First-principles data

formula	case	theory	remark	initial-state part of the Hf 4f shift (relative to the mean line inside the amorphous HfO2 without the defect) [eV]	final-state (screening) part of the Hf 4f shift (relative to the mean line inside the amorphous HfO2 without the defect) [eV]
amorphous HfO2 on amorphous InGa3Zn2O8	Hf atom (bonded to 6 O at 2.04 to 2.22 Å; 5.2 Å from the defect's centre; at the interface) at an O vacancy with added N (charge +4; spin moment 1 μB; at the interface) in a stack	PBEsol ΔSCF on HSE06 geometries	atoms' shifts narrowly missed their lab check; one small model of the interface; includes a wider rearrangement of the stack; atoms move off their sites; the frozen core made Hf's shifts 21% too large in test molecules	0.38	-0.01